reaction MoHCp(CO)3(g) + 1/12 (CH3)3CNH2(g) → Mo(s) + 5/3 CH2CHCCH(g) + 1/12 CH3CN(g) + 3/2 CO2(g) by r²SCAN+rVV10//rev-vdW-DF2 (remark: this method missed its lab check, putting depositions too far uphill) => ΔE_elec of reaction 3.37 eV, Gibbs reaction energy at 200 °C, all gases at 1 bar each 1.63 eV, Gibbs reaction energy at 300 °C, all gases at 1 bar each 1.28 eV, Gibbs reaction energy at 400 °C, all gases at 1 bar each 0.93 eV